## reaction RuOF4* + Zn* → RuOF3* + ZnF* on Ru(0001) precovered with 15.7 Zn per nm², 1.02 nm² cell
rev-vdW-DF2 results
remark: this method missed its lab check on clean surfaces' barriers; an adsorbed state may be short-lived; the path may rise further; the barrier may be too low, as DFT didn't follow the whole path; a lower minimum lies just before the saddle; only an estimate, as no saddle converged; the top lies below the separated reactants or products
activation energy E_a (reference: reactants adsorbed separately): -0.18 eV

## bare Re(0001), ordered monolayer of the thiol C12H26S (R-SH → RS* + ½ H2, R = dodecyl)
rev-vdW-DF2 results
remark: not checked against measurements; a small difference, which magnifies errors
differential reaction energy per molecule from 3.81 to 4.36 molecules/nm² (negative = favorable): -2.6 eV
differential reaction energy per molecule from 4.36 to 5.08 molecules/nm² (negative = favorable): -1.6 eV

## N dangling bond backed by three Ga, with the N replaced by Se, near the Si3N4/polar GaN interfaces, 1.0 Å into the GaN from interface 2, the N face, (000-1), of GaN against Si3N4
hybrid DFT (HSE06) results
remark: one site in one model
M_tot (spin) for charge state +2: 0.00 μB
distance from the Se atom to its nearest bonded neighbor, N, in the +2 charge state: 1.898 Å
IAO atomic charge of Se for the defect in charge state +2: 0.36 e

## monoclinic ZrO2 (P21/c), Nb on Zr's site next to a vacancy of O, charge -1, spin 1, on the O site with 4 Zr at a mean 2.21 Å, about C1 symmetry, nucleus: Zr with 6 O at 2.01 to 2.32 Å, 3.3 Å from the atom with the most spin
PBEsol on HSE06 geometries results
spin density integrated over the atom's Voronoi cell: 0.014 electrons

## gas-phase reaction GaH2(CF3) → GaH2 + CF3
a collision-limit estimate on ωB97M-V//PBE0-D3(BJ) results
remark: not checked against measurements
log10 k_∞ (s⁻¹), upper bound, 200 °C: -16.5

## InAl3As4 (P-43m), Ti_In, an ordered alloy
DFT (r2SCAN) results
Bader charge on Ti for defect charge state q = +1: 1.58 e
Bader charge on Ti for defect charge state q = 0: 1.47 e
Bader charge on Ti for defect charge state q = -1: 1.26 e

## WSi2(112) surface reaction SiHCl3* → SiHCl2* + Cl* (tetragonal structure, Si-terminated slab, 14.5 at./nm² of preadsorbed Si), 1.24 nm² cell
harmonic transition-state theory on r2SCAN+rVV10//rev-vdW-DF2 results
remark: the same calculation in rev-vdW-DF2 missed its lab check on clean surfaces' barriers; an adsorbed state may be short-lived; the search may have missed a lower arrangement of the layer; the saddle is mainly another motion than the bond's breaking
lg(k_fwd/s⁻¹) at 200 °C: 7.5
lg(k_fwd/s⁻¹) at 300 °C: 8.3
lg(k_fwd/s⁻¹) at 400 °C: 8.9

## α-cristobalite SiO2(101) with 4.9 single silanols per nm², reaction O-ZnCl* + Sb(SiMe3)3 → O-Zn(Sb(SiMe3)2)* + SiMe3Cl (ligand swap with a co-reactant; following O-H* + ZnCl2 → O-ZnCl* + HCl; the grafted Zn is bonded to one O and one OH of the surface), 1.63 nm² cell
r2SCAN+rVV10 results
remark: not checked against measurements; a lower path may exist
E_a from the adsorbed state: 1.47 eV
ΔE_TS with reactants at infinite separation as reference: -0.06 eV
reverse barrier from the adsorbed products: 1.13 eV

## 4H-silicon carbide (P63mc), Be_Si–Be_Si center, 4H polytype, charge -1, spin 1/2, on the hexagonal site of Si and the hexagonal site of Si, about C1 symmetry, nucleus: Si with 4 C at 1.84 to 1.93 Å, 1.87 Å from the atom with the most spin
PBEsol on HSE06 geometries results
spin density integrated over the atom's Voronoi cell: 0.007 electrons

## ZrCp(NMe2)3 adsorbed on bare Ta(110), coverage 0.81 per nm², reacted: split into ZrC11H22N3 (on Ta) and H (on Ta), 2 C-H bonds opened and 1 Zr-C and 1 Zr-H bonds formed
rev-vdW-DF2 results
remark: the same calculation in r2SCAN+rVV10 missed its lab check; other products may be lower
reactive adsorption energy from the gas (negative if exothermic): -4.87 eV

## indium-doped ZnTe (F-43m) with a dopant concentration of 5.6×10²⁰ atoms/cm³ (3.12% of the zinc replaced), periodic array of neutral dopants, at the undoped r2SCAN+rVV10 lattice, no spin-orbit coupling
TASK on r2SCAN geometries results
remark: not checked against measurements
CB velocity ratio (doped/undoped, corrected for zone folding, at the E_F expected for 1 e⁻ per dopant): 0.96
spectral weight of the unfolded conduction band at the level corresponding to one electron per dopant: 84 %
projection of the conduction band onto In atoms at the Fermi energy for one electron per dopant atom: 1.0 %
replaced-atom character of the undoped conduction band at the energy corresponding to a filling of one electron per dopant: 1.7 %

## antiparallel bilayer of H-WTe2 on ZrS2 in AbC BaB stacking, sites lettered from the bottom, anions in capitals, strained to a common lattice
rev-vdW-DF2 with spin-orbit coupling results
remark: not checked against measurements; rough, as the gap is nearly or fully closed
E_VBM(K) − E_vac (top side): -4.685 eV
layer-projected weight of the valence band maximum (VBM) on layer 1 from the bottom: 1 %
layer-projected weight of the valence band maximum (VBM) on layer 2 from the bottom: 99 %
CBM at M vs. vacuum (top surface): -4.946 eV
contribution of layer 1 from the bottom to the conduction band minimum: 99 %
contribution of layer 2 from the bottom to the conduction band minimum: 1 %